Simulation summary

Within MEAM (force field), rhombohedral MoPd$_{4}$ in R$\bar{3}$m (-1.5% biaxial strain in the (0001) plane) (remark: without LO-TO splitting) is found to have an ω$_{max}$(Γ) of 259 cm⁻¹.
Within SOGGA, Ge5Si3 in P-43m (remark: without LO-TO splitting) is found to have an ω$_{max}$(Γ) of 402 cm⁻¹.
HfSe3 in P21/m (+0.75% uniaxial strain along [010]) was studied in rVV10 (remark: doubtful: the smearing may have much effect on the result; without LO-TO splitting), where its ω$_{max}$(Γ) equals 260 cm⁻¹. Experimentally, unstrained HfSe3 (P21/m) has a highest zone-centre phonon of 296 cm⁻¹ (Ag diatomic Se-Se stretch, Raman).
Within r2SCAN, orthorhombic Sb$_{2}$Ga$_{3}$BP$_{6}$ in Pmm2 (remark: without LO-TO splitting) is found to have an ω$_{max}$(Γ) of 632 cm⁻¹.
D022 HfAl3 in I4/mmm was studied in PBEsol (remark: without LO-TO splitting), where its ω$_{max}$(Γ) equals 329 cm⁻¹.
orthorhombic Cd$_{3}$Zn$_{2}$Se$_{2}$Te$_{3}$ in Imm2 (-2% biaxial strain in the (010) plane) was studied in HSE06 (remark: without LO-TO splitting), where its ω$_{max}$(Γ) equals 201 cm⁻¹.
Within PBEsol, Lu3InC2F4 in Cm (remark: without LO-TO splitting) is found to have an ω$_{max}$(Γ) of 595 cm⁻¹.
Within r2SCAN, trigonal Rb$_{2}$KCl$_{3}$ in P$\bar{3}$m1 (remark: without LO-TO splitting) is found to have an ω$_{max}$(Γ) of 172 cm⁻¹.